We ran v2-sregTM on the neutral B vacancy (site 4 of 6) in Na3B20 [Cmmm, #65] (calculated in a cell of 46 atoms) and found that its density of states within about 0.4 eV of the Fermi level is 0.070 states/eV per atom.